Compound & Symmetry & Method & Heat of formation [eV/atom] \\
\hline
Cu2Ga3 & P-3m1 & r2SCAN & -0.04 \\